Calculated properties

[r²SCAN] Ni2Cu8Zn [C2/m, no. 12]: hyperbolic bandwidth = 0.00 eV, average interband ε₂ between 800 and 2500 nm = 17
[r²SCAN] SrCaGa [Pnma, no. 62]: hyperbolic bandwidth = 0.00 eV, average interband ε₂ between 800 and 2500 nm = 30